Simulation summary

Q: What does DD-PBE0 on HSE06 geometries give for the (Be_B + Mg_B) complex in cubic boron nitride (charge -1, spin 1/2, about Cs symmetry, nucleus: N with 3 B at 1.50 to 1.52 Å and 1 Mg at 1.85 Å, 2.96 Å from the atom with the most spin)?
A: The ¹⁴N Fermi contact hyperfine constant is 1.84 MHz, the ¹⁴N anisotropic hyperfine constant b (A∥ = a + 2b) is 2.09 MHz, the CQ(¹⁴N) is -3.01 MHz and the ∫(ρ↑ − ρ↓) dV over the atom's Voronoi cell is 0.032 electrons.

Task: estimate the r2SCAN on HSE06 geometries result for Ge on Al's site next to Si on Al's site in wurtzite AlN (P63mc) (charge +1, spin 1/2, about Cs symmetry, nucleus: N with 3 Al at 1.87 to 1.91 Å and 1 Ge at 1.96 Å, 1.96 Å from the atom with the most spin) (remark: this charge is never the stable one; in a test radical the isotropic part was over 25% off the all-electron value).
Answer: ¹⁴N Fermi contact hyperfine constant 64.9 MHz and ¹⁴N anisotropic hyperfine constant b (A∥ = a + 2b) 6.79 MHz

Q: What does HSE06 give for the W_Ga defect in gallium(III) nitride (charge +2, spin 1/2, about Cs symmetry, nucleus: N with 1 W at 1.94 Å and 3 Ga at 2.03 Å, 1.94 Å from the atom with the most spin)?
A: The ¹⁴N Fermi contact hyperfine constant is -2.74 MHz, the ¹⁴N anisotropic hyperfine constant b (A∥ = a + 2b) is 2.68 MHz, the CQ(¹⁴N) is 0.71 MHz, the ηQ is 0.27, the ∫(ρ↑ − ρ↓) dV over the atom's Voronoi cell is 0.052 electrons and the net s-electron spin within the atom's projector augmented-wave sphere is -0.001 electrons.

Task: estimate the r2SCAN on HSE06 geometries result for the (Ge_Si + Si_N) complex in β-trisilicon tetranitride (P6₃/m) (charge +2, spin 1/2, on the N site with 3 Si at a mean 1.74 Å, about Cs symmetry, nucleus: N with 3 Si at 1.72 to 1.79 Å, 2.5 Å from the atom with the most spin, mean of 2 alike) (remark: in a test radical the isotropic part was over 25% off the all-electron value).
Answer: ¹⁴N Fermi contact hyperfine constant 11.5 MHz and ¹⁴N anisotropic hyperfine constant b (A∥ = a + 2b) 2.00 MHz

Q: What does HSE06 give for the (N_O + N_O) complex in disilicon dinitride oxide (Cmc2₁) (charge -1, spin 1/2, about Cs symmetry, nucleus: N with 2 Si at 1.62 Å, part of the defect, 4.02 Å from the atom with the most spin) (remark: this charge is never the stable one)?
A: The ¹⁴N Fermi contact hyperfine constant is 1.51 MHz, the ¹⁴N anisotropic hyperfine constant b (A∥ = a + 2b) is 0.50 MHz, the CQ(¹⁴N) is 0.81 MHz, the ηQ is 0.48, the ∫(ρ↑ − ρ↓) dV over the atom's Voronoi cell is 0.008 electrons and the net s-electron spin within the atom's projector augmented-wave sphere is 0.001 electrons.

Q: What does DD-PBE0 on HSE06 geometries give for the (N_O + Si_Y) complex in cubic yttrium(III) oxide (charge +3, spin 1/2, on the Y site with 6 O at a mean 2.28 Å, about C1 symmetry, nucleus: N with 1 O at 1.38 Å, 1 Si at 1.81 Å and 1 Y at 2.48 Å, part of the defect and with the most spin)?
A: The ¹⁴N Fermi contact hyperfine constant is 33.3 MHz, the ¹⁴N anisotropic hyperfine constant b (A∥ = a + 2b) is 38.9 MHz, the CQ(¹⁴N) is -5.50 MHz and the ∫(ρ↑ − ρ↓) dV over the atom's Voronoi cell is 0.743 electrons.